[TASK on r²SCAN+rVV10 geometries] zero-bias junction of FE Hf₀.₅Zr₀.₅O₂(001) (Pca2_1) with Ta-terminated TaN(111) on both sides, 8 cation planes thick, ordered alloy, rock-salt TaN strained to fit the film, abrupt single-domain model, polarization counted from cubic fluorite, with 1/2 O removed for each outermost cation at its top interface, at the bottom electrode (remark: the same calculation in r2SCAN+rVV10 missed its lab check; an electrode reconstructed; includes any change in the interface's bonding): ΔφBn on switching P from pointing toward the electrode to pointing away from it = -0.96 eV
[TASK on r²SCAN+rVV10 geometries] a shorted capacitor of polar (Pca21) Hf0.5Zr0.5O2 (111) between Ir(111) electrodes, 6 cation planes thick, ordered alloy, fcc Ir strained to fit the film, abrupt single-domain model, polarization counted from cubic fluorite, with 1/2 O removed for each outermost cation at its top interface, at the top electrode (remark: the same calculation in r2SCAN+rVV10 missed its lab check; includes any change in the interface's bonding): ΔφBn on switching P from pointing toward the electrode to pointing away from it = 0.02 eV
[RPBE on r²SCAN+rVV10 geometries] wurtzite Zn₀.₆₇Mg₀.₃₃O(0001) sandwiched between short-circuited Ti(0001) electrodes, single-domain film 8 cation planes thick, less abundant cation ordered in zigzag chains, hexagonal close-packed titanium strained to match the film (remark: the same calculation in r2SCAN+rVV10 missed its lab check; an electrode reconstructed; an interface reacted; a band edge is near the Fermi level in r2SCAN+rVV10, so carriers may spill into the film; includes any change in the interface's bonding): ΔφBn on switching P from pointing toward the electrode to pointing away from it = -0.23 eV
[RPBE on r²SCAN+rVV10 geometries] a shorted capacitor of wurtzite ZnO (0001) between Ti(0001) electrodes, 8 cation planes thick, hcp Ti strained to fit the film, single domain (remark: the same calculation in r2SCAN+rVV10 missed its lab check; an electrode reconstructed; an interface reacted; carriers spilled into the film in r2SCAN+rVV10, so barriers and fields reflect a pinned band edge, not the interface; includes any change in the interface's bonding): ΔφBn on switching P from pointing toward the electrode to pointing away from it = -0.57 eV
[PBEsol on r²SCAN+rVV10 geometries] a shorted capacitor of polar (Pca21) Hf0.5Zr0.5O2 (001) between Ti-ended TiB2(0001) electrodes, 8 cation planes thick, ordered alloy, AlB2-type TiB2 strained to fit the film, abrupt single-domain model, polarization counted from cubic fluorite (remark: the same calculation in r2SCAN+rVV10 missed its lab check; a band edge is near the Fermi level in r2SCAN+rVV10, so carriers may spill into the film; electrons in the film probably pin an interface's barrier; includes any change in the interface's bonding): ΔφBn on switching P from pointing toward the electrode to pointing away from it = 0.56 eV
[LDA on r²SCAN+rVV10 geometries] short-circuited Re(0001)/Pca2_1-Hf₀.₅Zr₀.₅O₂(111)/Re(0001) heterostructure, 6-cation-layer ordered-alloy film, hcp Re coherently strained to it, single domain, atomically abrupt interfaces, cubic fluorite as the polarization reference (remark: the same calculation in r2SCAN+rVV10 missed its lab check; includes any change in the interface's bonding): ΔφBn on switching P from pointing toward the electrode to pointing away from it = -0.14 eV
[LDA on r²SCAN+rVV10 geometries] MFM capacitor at 0 V (ferroelectric: Pca21 Hf₀.₅Zr₀.₅O₂ (001), both electrodes: Si-terminated CoSi₂ (001)), 8 cation planes thick, ordered alloy, fluorite-type CoSi2 strained to fit the film, abrupt single-domain model, polarization counted from cubic fluorite, with 1/2 O added and 1/2 H added for each outermost cation at its top interface, at the top electrode (remark: the same calculation in r2SCAN+rVV10 missed its lab check; the electrode is strained by up to 5.1%; an electrode reconstructed; electrons in the film probably pin an interface's barrier; includes any change in the interface's bonding): ΔφBn on switching P from pointing toward the electrode to pointing away from it = 1.65 eV